Calculated properties

NbAlO4 (P-4m2, #115) by CHGNet 0.3.0 (machine-learned potential) → atomic volume 10.3 A^3/atom